Calculated properties

Ti5Ta3N4 (space group P4mm, No. 99), zirconium atom occupying a titanium lattice site (site 1 of 5), 1/20 substitution by r²SCAN -> substitution energy 0.71 eV
Ti8Ta2Rh (space group P-1, No. 2), niobium atom occupying a titanium lattice site (next to 1 Rh, 1 Ta and 9 Ti), 1/24 substitution by GGA-PBEsol -> density of states within about 0.4 eV of the Fermi level 1.390 states/eV per atom
ZrSnS4 (space group Cm, No. 8) by r2SCAN+D3(BJ) -> volume 23.2 Å³/atom
U2N2S (space group P-3m1), neutral U vacancy, 30-atom cell by GGA-PBEsol -> density of states within about 0.4 eV of the Fermi level 1.628 states/eV per atom, spin polarisation near the Fermi level 46.14 %, net spin moment of the cell 12.86 μB, largest spin moment on one atom 1.206 μB
BaSi2-type SrGe2, barium atom occupying a strontium lattice site (9-fold site), 1/8 substitution by TPSSh -> theoretical widest gap near the Fermi level 0.879 eV, theoretical gap between filled and empty levels 0.879 eV
CdHg2Se3 (space group Cmc21, No. 36) by LDA -> energy of formation -0.32 eV/atom
WReO6 (space group Amm2, No. 38), nanosheet, 2 monolayers by rev-vdW-DF2 (remark: doubtful) -> work function 6.02 eV
Y3AlO (space group R-3m, No. 166) by GGA-PBEsol -> density of states within about 0.4 eV of the Fermi level 0.560 states/eV per atom
Ti2Co3Ge (space group P63/mmc, No. 194), (10-10)-oriented surface, 8.3 Å slab by r²SCAN -> work function 4.16 eV
ScNbPt2Sn2 (space group Pmn21, No. 31), neutral scandium self-interstitial, 24-atom supercell by GGA-PBEsol (remark: doubtful: the moment doesn't fit the electron count, so bands are partly filled on this k-mesh) -> theoretical gap between filled and empty levels 0.000 eV
Mo4S7Te (space group P3m1), In substituting for Mo (site 4 of 4), 1 in 12 by r2SCAN+rVV10 (remark: doubtful) -> net spin moment of the cell 0.198 μB, largest spin moment on one atom 0.041 μB
Mg2LaPd (space group Cmcm, No. 63), (110)-oriented surface, 11.9 Å slab by HSE -> work function 3.51 eV
Ba4Ga2O (space group P21/m), neutral Ga vacancy (6-fold site), 28-atom cell by HSE -> density of states within about 0.4 eV of the Fermi level 0.598 states/eV per atom
Pd2NiAu (space group R-3m, No. 166), (10-10)-oriented surface, 4.8 Å slab by PBEsol+SOC -> work function 5.25 eV
Li2RuBr6 (space group P-31m), sheet, 1 layer by HSE06+D3(BJ) (remark: doubtful: the cells may be in different spin or electronic states, so their differences needn't come from the stated change) -> ionization energy 7.45 eV
La2Ir3Ga (space group R-3m), Ni substituting for Ir, 1 in 12 by HSE -> density of states within about 0.4 eV of the Fermi level 0.392 states/eV per atom